DFT results

Fr4ZnSb2 (#166) was studied in PBEsol+SOC, where its calculated smallest direct gap equals 0.617 eV.
Within optB86b-vdW, Heusler HfPd2Sn (Fm-3m) is found to have a lowest optical phonon at the zone centre (negative if imaginary) of 93.37 cm⁻¹.
ordered Ga0.75Al0.25P0.25As0.75 (#156) (+1% biaxial strain in the (0001) plane) was studied in r2SCAN, where its volume equals 22.5 Å³ per atom.
Within r2SCAN, SrHfV2O8 (#164) is found to have a volume of 15.6 Å³ per atom.
Within LDA, NbVMn2 (Fm-3m) (remark: without LO-TO splitting) is found to have a highest zone-center phonon frequency of 283 cm⁻¹.
Within HSE06, ordered La2GaAl2Sn0.5Ge0.5 (#44) is found to have a calculated band gap of 0.00 eV.
Within r2SCAN, CuAgAl2O4 (#164) (2 + 2 superlattice) is found to have a volume of 10.5 Å³ per atom.
ordered Cd0.625Hg0.125Zn0.25Te (#156) was studied in r2SCAN, where its mean electron effective mass equals 0.08 electron masses.
Within PET-OMat-S (machine-learned potential), ErMo5 (#123) is found to have a bulk modulus of 163 GPa.
Within HSE06, Rb2LuScS4 (#10) is found to have a calculated smallest direct gap of 2.965 eV.
Within r2SCAN+rVV10, PtCuAl2 (Fm-3m) is found to have a formation energy of -0.70 eV per atom.
TaNbFe (#74) was studied in HSE06, where its calculated band gap equals 0.00 eV.
LiMgPtP (#216) was studied in PET-MAD-S 1.6 (machine-learned potential) (remark: without LO-TO splitting), where its highest zone-center phonon frequency equals 361 cm⁻¹.
Within vdW-DF3-opt2, Sc3ZrCu2 (P4/mmm) (+2.4% biaxial strain in the (001) plane) (remark: doubtful) is found to have an energy relative to the unstrained cell of 8.366 meV/atom.
Within PET-OMAD-S (machine-learned potential), BaScIn2 (#123) is found to have an elastic constant C11 of 42.53 GPa, an elastic constant C12 of 42.43 GPa, an elastic constant C13 of 34.66 GPa, an elastic constant C33 of 67.92 GPa and an elastic constant C44 of 33.87 GPa.
Sb2S2Te (#160) was studied in PBE0, where its calculated band gap equals 1.48 eV.